First-principles data

compound, space group, case, functional, remark, result
GeSeTe, Pmm2, -, LDA, -, density of states within about 0.2 eV of the Fermi level 0.306 states/eV per atom; mean Fermi velocity 6.651 10⁵ m/s; shear modulus (Hill average) 17.05 GPa; Young's modulus (Hill average) 44.29 GPa; Poisson's ratio (Hill average) 0.298
chalcopyrite CuGaSe2, I-42d, "Cd_Cu defect, 1 in every 10 substituted", r²SCAN, -, substitution energy 0.80 eV
Ni3InBi, P-6m2, "(11-20) surface, 4.3 Å film", LDA, -, density of states within about 0.2 eV of the Fermi level 0.921 states/eV per atom
Y3ZrO, R-3m, -, optB88-vdW, -, density of states within about 0.4 eV of the Fermi level 1.121 states/eV per atom
AlB2-type ScB2, -, "Pb_Sc defect, dopant: Pb, 12.5%", r2SCAN-L, -, density of states within about 0.4 eV of the Fermi level 0.313 states/eV per atom
Ag3Cu2Al5, Cm, "neutral Ag_Al defect (next to 5 Ag, 6 Al and 1 Cu), 30-atom simulation cell", HISS, -, density of states within about 0.4 eV of the Fermi level 0.191 states/eV per atom
(100)-oriented CoGa2 surface, I4/mmm, thickness t = 4.0 Å, PBEsol, doubtful, density of states within about 0.2 eV of the Fermi level 0.754 states/eV per atom
(010)-oriented PbSnSSe surface, P21/m, thickness t = 4.2 Å, PBEsol, -, electron affinity 3.39 eV
BaWO4, P21/m, "N_O defect (site 2 of 3), 1 in every 16 substituted", PBEsol, -, net spin moment of the cell 1 μB; largest spin moment on one atom 0.398 μB
(100)-oriented Cs2PtH4 surface, P42/mnm, thickness t = 12.2 Å, r²SCAN, -, surface energy 0.19 J/m²
Ta, Im-3m, "Ni_Ta defect, 1 in every 32 substituted", MACE-MPA-0 (machine-learned potential), -, substitution energy -0.13 eV
(11-20)-oriented AuSnAs surface, P3m1, thickness t = 5.9 Å, PBEsol, -, work function 4.76 eV
(101)-oriented LaAgF4 surface, P4/mmm, thickness t = 6.6 Å, vdW-DF-cx, doubtful: it includes the strain energy of another functional's geometry, surface energy 0.51 J/m²
hexagonal Cu3P, -, "neutral Vac_Cu defect (site 3 of 4), 24-atom simulation cell", HSE06, -, density of states within about 0.4 eV of the Fermi level 0.130 states/eV per atom
Zr2Ni2P3, P-1, "Au_Ni defect (site 1 of 2), 1 in every 8 substituted", PBEsol, -, substitution energy 1.83 eV
Ta4SeS11, Pm, -, HSE06+D3(BJ), -, theoretical band gap 0.43 eV
RhPtPd2Ga2, -, "(110) film, thickness t ≈ 7 Å (ordered-cell indices), Sn substitution at the outermost Ga sites", SG4, -, work function 4.49 eV
YPdAuAg, I-4m2, "neutral Vac_Y defect, vs. pure elements, 32 atoms/cell", PBEsol, -, defect formation energy 3.15 eV
VMo2CrN4, P-6m2, -, WC, -, density of states within about 0.4 eV of the Fermi level 0.480 states/eV per atom
Cs3PoSe, P-6, "S substituting for Po (site 2 of 2), 1 in 6", r²SCAN, -, lattice constant a 9.704 Å; lattice constant c 6.019 Å; mean distance from the doped site to its 9 nearest neighbours 3.790 Å; change in volume per atom -3.385 %
Y3AuAl3Si2, P-62m, -, PBEsol, -, bulk modulus 96 GPa
Mg3RuRh2Sn3, P-62m, -, rMS-RPBEl, -, theoretical band gap 0.00 eV
ZnTiSiO5, Cc, "Al substituting for Zn, 1 in 4", PBEsol, -, substitution energy -2.09 eV
(110)-oriented Sc2PtPd surface, Fm-3m, thickness t = 11.5 Å, PBEsol, -, work function 3.66 eV